Calculated properties

r2SCAN+rVV10 gives Al2SeS (P-6m2) a hole mass (harmonic mean over directions) of 0.552 m_e.